* NbFe$_2$MgO$_6$ [P1]: r²SCAN+U shifted to the HSE06 gap refractive index at 589 nm approximately along c* 2.25, n(589 nm) at 56° from the b axis 2.38, RI at 589 nm (vibration direction 26° from a) 2.40
* Zn$_3$Ag$_2$Ba [P6/mmm]: DFT-r2SCAN PDOS(E$_F$) of barium 5d orbitals per eV per atom of Ba 1.16, PDOS(E$_F$) of silver 4d orbitals per eV per atom of Ag 0.049, PDOS(E$_F$) of zinc 3d orbitals per eV per atom of Zn 0.006
* Bi$_2$Rh$_3$La$_2$ [I2$_1$3]: DFT-r2SCAN bare conduction-electron plasma energy E$_p$ 1.60 eV, lowest plasmon energy 11.69 eV, fraction of incident sunlight absorbed by an opaque specimen 50 %, luminous transmittance T$_{lum}$ for a 10 nm thin film 32 %, average imaginary part of the interband relative permittivity (800–2500 nm) 32
* Ir$_4$La$_8$Ca [C2/m]: DFT-r2SCAN heat of formation -0.6 eV per atom